- Ba2LuAuO6 [Fm-3m]: PBEsol formation energy -2.19 eV/atom
- SnSb2Te4 [R-3m]: LDA calculated smallest direct gap 0.217 eV
- SrTiIrIn [F-43m]: PET-OMat-S (machine-learned potential) volume 20.1 Å³/atom
- NaVOBr3Cl [P1]: rVV10 formation energy -1.58 eV/atom
- HfZr3N4Se2 [Cm]: PET-OMat-S (machine-learned potential) volume 15.4 Å³/atom
- Ba3Sc4O9 [R-3m]: PBEsol lowest optical phonon at the zone centre (negative if imaginary) -73.60 cm⁻¹, mean electronic relative permittivity 4.768, long-wavelength refractive index (mean over directions) 2.183, birefringence (extraordinary less ordinary index) 0.069
- Nb4SnC2P [P-6m2]: PET-MAD-S 1.6 (machine-learned potential) bulk modulus 159 GPa
- Y2PdRh [P4/mmm]: r2SCAN volume 20.7 Å³/atom